Within DFT (r2SCAN), ScIr₄Ga₃ (P4/mmm, No. 123) is found to have an unscreened free-carrier plasma energy ħω_p of 3.84 eV, a minimum unscreened plasma energy over polarizations of 3.47 eV, a lowest plasmon excitation energy of 20.12 eV, an absorptance averaged over the solar spectrum in the opaque limit of 48 %, a visible light transmission (VLT) through a 10 nm film of 26 % and a width of the hyperbolic region of 0.00 eV. Within DFT (r2SCAN), CaScAu₂Ga₂ (P-3m1, No. 164) is found to have a nearest-neighbour bond length d(Au–Ga) of 2.58 Å, a nearest-neighbour bond length d(Sc–Au) of 2.96 Å and a nearest-neighbour bond length d(Ca–Ga) of 3.29 Å. Ag3CuSb3Se8 (R-3m) was studied in DFT (r2SCAN), where its electric field gradient V_zz at Sb equals 4.28 ×10²¹ V/m², its Sb quadrupolar asymmetry parameter η_Q equals 0.23, its modulus of the antimony nuclear quadrupole coupling e²Qq/h equals 56.2 MHz and its highest zero-field quadrupole resonance frequency of the Sb nuclei equals 16.7 MHz. Within r2SCAN+rVV10, La2Te4SeS (Amm2) is found to have a DOS at E_F with SOC of 0.16 per eV per atom. Within DFT (r2SCAN), ScAsTe (P4/nmm, No. 129) is found to have an elastic stiffness constant C11 of 144 GPa, an elastic stiffness constant C12 of 60.2 GPa, an elastic stiffness constant C13 of 46.7 GPa, an elastic stiffness constant C33 of 75.2 GPa, an elastic stiffness constant C44 of 33.2 GPa and an elastic stiffness constant C66 of 64.7 GPa. Within DFT (r2SCAN), MgGeP (R-3m, No. 166) is found to have a nearest-neighbour bond length d(Ge–P) of 2.33 Å and a nearest-neighbour bond length d(Mg–P) of 2.50 Å. Sr₃In₂Sn₄ (C2/m, No. 12) was studied in DFT (r2SCAN), where its DOS at E_F with SOC equals 0.15 per eV per atom. Within DFT (r2SCAN), ZrTiCu₂ (P4/mmm, No. 123) is found to have a mean atoms-in-molecules (AIM) basin volume for Zr of 16.1 Å³, a mean atoms-in-molecules (AIM) basin volume for Ti of 10.9 Å³ and a mean atoms-in-molecules (AIM) basin volume for Cu of 18.1 Å³. Within r2SCAN+rVV10, the 155Gd Mössbauer spectrum of Gd2SnI2 (P-3m1) is found to have a gadolinium isomer shift δ_IS (rel. to source in SmPd₃ matrix) of 0.56 mm/s, an eQV_zz(Gd) of 0.25 mm/s, an electric field gradient V_zz at Gd of 0.56 ×10²¹ V/m² and a Gd quadrupolar asymmetry parameter η_Q of 0.00. La₃As₂Se (P-3m1, No. 164) was studied in r2SCAN+rVV10, where its ħω_p equals 3.54 eV, its root-mean-square Fermi velocity equals 6.74 ×10⁵ m/s, its ρ_0λ product equals 27.1 ×10⁻¹⁶ Ω m², its minimum plasma frequency equals 3.16 eV, its largest principal plasma frequency equals 3.71 eV and its product of resistivity and electron mean free path along the most favourable axis equals 24.9 ×10⁻¹⁶ Ω m². Rh₂PdInB (P4/mmm, No. 123) was studied in DFT (r2SCAN), where its Re(ε) at 633 nm equals -0.97 and its ε_2 at 633 nm equals 21. Within DFT (r2SCAN), ZrNbCo (Fddd, No. 70) is found to have a mean net atomic charge of Zr from Bader analysis of 1.02 e, a mean net atomic charge of Nb from Bader analysis of 0.34 e and a mean net atomic charge of Co from Bader analysis of -1.36 e. Within DFT (r2SCAN), FeIr₄Zn₂Ge (P4/mmm, No. 123) is found to have a ħω_p of 4.62 eV, a root-mean-square Fermi velocity of 8.15 ×10⁵ m/s, a ρ_0λ product of 19.9 ×10⁻¹⁶ Ω m², a minimum plasma frequency of 4.13 eV, a largest principal plasma frequency of 4.85 eV and a product of resistivity and electron mean free path along the most favourable axis of 18.1 ×10⁻¹⁶ Ω m². TiPd₃In (C2/m, No. 12) was studied in DFT (r2SCAN), where its lightness in the CIE L*a*b* color space equals 80, its redness (a*) equals -1, its b* equals 2 and its C* equals 2. Within r2SCAN+U, Cu₃Mn(PO₄)₄ (Pm, No. 6) is found to have an energy above hull (E_hull) of 123 meV per atom and a ρ of 3.53 g/cc. Within DFT (r2SCAN), Zr₂ON₂ (P1, No. 1) is found to have a K/G of 2.14, a longitudinal wave velocity of 7.73 km s⁻¹, a transverse wave speed c_T of 4.15 km s⁻¹, a Debye-averaged speed of sound of 4.63 km s⁻¹, a θ_Debye of 586 K and a lower limit of lattice thermal conductivity of 1.6 W m⁻¹ K⁻¹.